1. Mn4CoPt15 in P4/mmm: r2SCAN magnitude of the Mn spin magnetic moment with spin-orbit coupling 4.06 μ_B, magnitude of the Co spin magnetic moment with spin-orbit coupling 2.35 μ_B, magnitude of the Pt spin magnetic moment with spin-orbit coupling 0.23 μ_B, net μ_spin (SOC) 21.67 μB per formula unit
2. Na2GeOsO6 in P1: r2SCAN magnitude of the Os spin magnetic moment with spin-orbit coupling 0.75 μ_B